Relaxed structures from a DFT study of acetylacetone (enol) adsorbed on bare GaP(110)

They can include metastable forms and reference structures, such as a clean host or a free molecule. Learned potentials proposed many of the starting structures, and made any amorphous part.

A slab (C5Ga30H8O2P30), relaxed in r2SCAN+rVV10 with the first 24 atoms held:
75
Lattice="11.5331 0 0 0 10.8735 0 0 0 29" pbc="T T F"
P 1.923 1.507 5
P 5.767 1.509 5
P 9.61 1.507 5
P 1.922 6.945 5.001
P 5.767 6.945 5
P 9.611 6.945 5.001
Ga 0 0.376 5.609
Ga 3.845 0.375 5.609
Ga 7.688 0.375 5.609
Ga 0 5.812 5.609
Ga 3.845 5.813 5.609
Ga 7.689 5.813 5.609
Ga 1.923 2.694 7.054
Ga 5.767 2.695 7.055
Ga 9.611 2.694 7.054
P 0 4.058 7.123
P 3.844 4.06 7.124
P 7.689 4.06 7.124
Ga 1.922 8.131 7.055
Ga 5.767 8.131 7.055
Ga 9.611 8.131 7.055
P 0 9.496 7.125
P 3.844 9.496 7.125
P 7.689 9.496 7.125
P 1.922 1.373 9.045
P 5.766 1.372 9.035
P 9.61 1.371 9.043
Ga 0 5.445 9.04
Ga 3.843 5.443 9.04
Ga 7.692 5.452 9.036
P 1.922 6.824 9.047
P 5.765 6.825 9.052
P 9.613 6.829 9.05
Ga 0.002 10.869 9.05
Ga 3.844 10.865 9.063
Ga 7.685 10.868 9.052
P 0.004 4.048 10.946
P 3.843 4.034 10.938
P 7.693 4.057 10.936
Ga 1.922 2.673 11.038
Ga 5.776 2.689 11.011
Ga 9.612 2.697 11.019
Ga 1.94 8.144 11.033
Ga 5.746 8.144 11.043
Ga 9.607 8.143 11.044
P 0.003 9.497 10.986
P 3.843 9.528 11.001
P 7.68 9.502 10.992
Ga 7.681 0.407 12.49
Ga 11.531 0.394 12.489
Ga 3.846 5.764 12.457
Ga 7.692 5.787 12.463
Ga 11.518 5.786 12.465
Ga 3.841 0.27 12.715
P 1.907 1.528 13.101
P 9.611 1.527 13.087
P 5.772 1.562 13.061
P 1.923 6.893 13.063
P 5.759 6.894 13.077
P 9.606 6.926 13.095
O 4.246 9.998 14.338
H 5.838 9.834 14.599
H 1.759 9.028 14.839
O 6.565 9.468 15.178
C 3.739 9.479 15.389
H 1.975 10.633 15.544
C 2.278 9.586 15.626
C 5.966 8.813 16.142
C 4.591 8.815 16.295
H 7.404 7.319 16.457
H 1.992 9.185 16.595
C 6.894 8.09 17.041
H 4.162 8.303 17.143
H 7.664 8.772 17.405
H 6.373 7.63 17.877

A slab (C5Ga30H8O2P30), relaxed in r2SCAN+rVV10 with the first 24 atoms held:
75
Lattice="11.5331 0 0 0 10.8735 0 0 0 29" pbc="T T F"
P 1.923 1.507 5
P 5.767 1.509 5
P 9.61 1.507 5
P 1.922 6.945 5.001
P 5.767 6.945 5
P 9.611 6.945 5.001
Ga 0 0.376 5.609
Ga 3.845 0.375 5.609
Ga 7.688 0.375 5.609
Ga 0 5.812 5.609
Ga 3.845 5.813 5.609
Ga 7.689 5.813 5.609
Ga 1.923 2.694 7.054
Ga 5.767 2.695 7.055
Ga 9.611 2.694 7.054
P 0 4.058 7.123
P 3.844 4.06 7.124
P 7.689 4.06 7.124
Ga 1.922 8.131 7.055
Ga 5.767 8.131 7.055
Ga 9.611 8.131 7.055
P 0 9.496 7.125
P 3.844 9.496 7.125
P 7.689 9.496 7.125
Ga 3.843 0.006 9.04
Ga 7.69 0.015 9.038
Ga 11.532 0.01 9.04
P 1.922 1.387 9.047
P 9.612 1.392 9.05
Ga 0.002 5.431 9.049
P 1.922 6.809 9.043
P 5.766 6.808 9.037
P 9.61 6.807 9.043
P 5.764 1.389 9.052
Ga 3.843 5.427 9.064
Ga 7.685 5.431 9.051
P 0.002 9.486 10.944
P 3.844 9.47 10.938
P 7.69 9.494 10.939
Ga 1.94 2.705 11.034
Ga 5.745 2.708 11.044
Ga 9.607 2.706 11.043
P 0.004 4.061 10.987
P 3.841 4.092 11.003
P 7.68 4.064 10.99
Ga 1.921 8.113 11.033
Ga 5.775 8.121 11.017
Ga 9.61 8.134 11.018
Ga 3.848 0.327 12.456
Ga 11.519 0.349 12.464
Ga 7.692 0.352 12.464
Ga 7.676 5.84 12.49
Ga 11.527 5.836 12.484
Ga 3.833 5.707 12.719
P 1.925 1.453 13.064
P 5.759 1.459 13.077
P 9.608 1.49 13.094
P 1.902 6.973 13.093
P 5.768 6.991 13.068
P 9.605 6.964 13.086
O 4.188 4.568 14.357
H 1.637 3.762 14.659
H 5.768 4.354 14.707
O 6.444 3.957 15.324
C 3.608 4.033 15.362
C 2.14 4.187 15.532
H 1.896 5.251 15.572
C 5.769 3.294 16.23
C 4.388 3.324 16.297
H 1.781 3.686 16.427
H 7.142 1.753 16.605
H 3.895 2.801 17.102
C 6.618 2.529 17.171
H 7.382 3.182 17.597
H 6.033 2.069 17.963

A slab (C5Ga30H8O2P30), relaxed in r2SCAN+rVV10 with the first 24 atoms held:
75
Lattice="11.5331 0 0 0 10.8735 0 0 0 29" pbc="T T F"
P 1.923 1.507 5
P 5.767 1.509 5
P 9.61 1.507 5
P 1.922 6.945 5.001
P 5.767 6.945 5
P 9.611 6.945 5.001
Ga 0 0.376 5.609
Ga 3.845 0.375 5.609
Ga 7.688 0.375 5.609
Ga 0 5.812 5.609
Ga 3.845 5.813 5.609
Ga 7.689 5.813 5.609
Ga 1.923 2.694 7.054
Ga 5.767 2.695 7.055
Ga 9.611 2.694 7.054
P 0 4.058 7.123
P 3.844 4.06 7.124
P 7.689 4.06 7.124
Ga 1.922 8.131 7.055
Ga 5.767 8.131 7.055
Ga 9.611 8.131 7.055
P 0 9.496 7.125
P 3.844 9.496 7.125
P 7.689 9.496 7.125
Ga 3.839 0.016 9.036
Ga 7.69 0.006 9.041
Ga 11.531 0.007 9.043
P 9.61 1.387 9.047
Ga 11.531 5.431 9.049
P 1.922 6.807 9.043
P 5.767 6.808 9.034
P 9.611 6.808 9.046
P 1.918 1.392 9.051
P 5.767 1.387 9.051
Ga 3.847 5.43 9.052
Ga 7.689 5.427 9.063
P 3.837 9.492 10.934
P 7.691 9.469 10.938
P 11.526 9.483 10.95
Ga 1.926 2.706 11.044
Ga 5.785 2.705 11.043
Ga 9.591 2.707 11.033
P 3.852 4.066 10.992
P 7.688 4.09 10.999
P 11.529 4.059 10.985
Ga 1.917 8.132 11.019
Ga 5.756 8.127 11.007
Ga 9.609 8.104 11.044
Ga 0.015 0.349 12.467
Ga 3.841 0.347 12.461
Ga 7.688 0.325 12.456
Ga 3.846 5.845 12.491
Ga 11.53 5.825 12.493
Ga 7.683 5.705 12.713
P 1.928 1.487 13.095
P 5.773 1.452 13.073
P 9.61 1.457 13.062
P 1.917 6.963 13.088
P 5.756 7.004 13.055
P 9.62 6.955 13.108
O 7.237 4.551 14.324
H 5.64 4.418 14.516
H 9.664 3.477 14.948
O 4.875 4.068 15.057
C 7.685 4.024 15.398
H 9.486 5.12 15.568
C 9.138 4.091 15.689
C 5.413 3.406 16.052
H 3.926 1.95 16.299
C 6.779 3.384 16.268
H 9.372 3.726 16.686
C 4.43 2.705 16.908
H 7.159 2.867 17.136
H 3.663 3.406 17.241
H 4.903 2.231 17.763

A slab (C5Ga30H8O2P30), relaxed in r2SCAN+rVV10 with the first 24 atoms held:
75
Lattice="11.5331 0 0 0 10.8735 0 0 0 29" pbc="T T F"
P 1.923 1.507 5
P 5.767 1.509 5
P 9.61 1.507 5
P 1.922 6.945 5.001
P 5.767 6.945 5
P 9.611 6.945 5.001
Ga 0 0.376 5.609
Ga 3.845 0.375 5.609
Ga 7.688 0.375 5.609
Ga 0 5.812 5.609
Ga 3.845 5.813 5.609
Ga 7.689 5.813 5.609
Ga 1.923 2.694 7.054
Ga 5.767 2.695 7.055
Ga 9.611 2.694 7.054
P 0 4.058 7.123
P 3.844 4.06 7.124
P 7.689 4.06 7.124
Ga 1.922 8.131 7.055
Ga 5.767 8.131 7.055
Ga 9.611 8.131 7.055
P 0 9.496 7.125
P 3.844 9.496 7.125
P 7.689 9.496 7.125
Ga 0.002 0.011 9.04
Ga 3.844 0.015 9.038
Ga 7.69 0.007 9.04
P 1.923 1.393 9.05
P 9.611 1.387 9.047
Ga 11.532 5.431 9.049
P 1.924 6.807 9.043
P 5.768 6.808 9.037
P 9.611 6.809 9.043
P 5.77 1.389 9.052
Ga 3.849 5.431 9.051
Ga 7.69 5.427 9.065
P -0.001 9.486 10.943
P 3.844 9.493 10.94
P 7.689 9.469 10.937
Ga 1.927 2.706 11.043
Ga 5.789 2.708 11.044
Ga 9.593 2.705 11.035
P 3.854 4.064 10.99
P 7.693 4.092 11.004
P 11.53 4.061 10.987
Ga 1.924 8.135 11.018
Ga 5.76 8.12 11.018
Ga 9.613 8.115 11.031
Ga 0.015 0.349 12.464
Ga 7.686 0.326 12.455
Ga 3.841 0.353 12.465
Ga 0.008 5.838 12.483
Ga 3.859 5.84 12.49
Ga 7.703 5.707 12.72
P 1.925 1.49 13.094
P 5.775 1.46 13.077
P 9.608 1.452 13.064
P 1.93 6.964 13.086
P 5.767 6.989 13.07
P 9.633 6.976 13.09
O 7.363 4.57 14.361
H 9.926 3.794 14.618
H 5.788 4.341 14.732
O 5.125 3.935 15.358
C 7.961 4.031 15.353
C 9.43 4.195 15.506
H 9.664 5.262 15.565
C 5.818 3.271 16.248
C 7.2 3.309 16.294
H 9.806 3.68 16.387
H 4.472 1.709 16.633
H 7.708 2.784 17.088
C 4.989 2.491 17.195
H 4.219 3.132 17.629
H 5.587 2.038 17.981

A slab (C5Ga30H8O2P30), relaxed in r2SCAN+rVV10 with the first 24 atoms held:
75
Lattice="11.5331 0 0 0 10.8735 0 0 0 29" pbc="T T F"
P 1.923 1.507 5
P 5.767 1.509 5
P 9.61 1.507 5
P 1.922 6.945 5.001
P 5.767 6.945 5
P 9.611 6.945 5.001
Ga 0 0.376 5.609
Ga 3.845 0.375 5.609
Ga 7.688 0.375 5.609
Ga 0 5.812 5.609
Ga 3.845 5.813 5.609
Ga 7.689 5.813 5.609
Ga 1.923 2.694 7.054
Ga 5.767 2.695 7.055
Ga 9.611 2.694 7.054
P 0 4.058 7.123
P 3.844 4.06 7.124
P 7.689 4.06 7.124
Ga 1.922 8.131 7.055
Ga 5.767 8.131 7.055
Ga 9.611 8.131 7.055
P 0 9.496 7.125
P 3.844 9.496 7.125
P 7.689 9.496 7.125
P 1.913 1.368 9.05
P 5.766 1.359 9.03
P 9.607 1.367 9.036
Ga 0.006 5.437 9.044
Ga 3.837 5.464 9.03
Ga 7.699 5.46 9.031
P 1.917 6.832 9.044
P 9.624 6.821 9.046
Ga 3.836 10.869 9.049
P 5.768 6.83 9.055
Ga 7.698 10.848 9.08
Ga 11.521 10.857 9.059
Ga 5.769 2.794 10.903
P 3.821 4.09 10.944
P 7.712 4.073 10.921
Ga 1.92 2.7 11.02
Ga 9.611 2.672 11.015
P 11.527 4.052 10.958
Ga 1.911 8.132 11.043
P 3.853 9.487 10.978
P 7.706 9.479 11.001
P 11.511 9.477 10.993
Ga 5.794 8.113 11.077
Ga 9.588 8.075 11.076
Ga 3.747 0.337 12.509
Ga 0.001 0.362 12.503
Ga 3.82 5.832 12.482
Ga 11.502 5.788 12.497
Ga 7.633 5.677 12.59
Ga 7.803 0.113 12.775
P 5.819 1.387 12.772
P 1.9 1.531 13.115
P 9.643 1.522 13.056
P 1.89 6.939 13.095
P 5.746 6.919 13.122
P 9.569 6.872 13.134
H 4.623 3.852 14.003
O 7.142 3.351 14.133
H 8.006 2.906 14.201
C 6.118 2.347 14.399
O 7.464 10.281 14.464
C 4.886 3.143 14.793
H 4.032 2.491 14.973
C 7.057 0.15 15.484
C 6.506 1.399 15.487
H 5.107 3.709 15.701
H 6.279 1.79 16.474
H 6.725 9.346 16.742
C 7.255 10.301 16.784
H 8.314 10.069 16.913
H 6.901 0.001 17.638
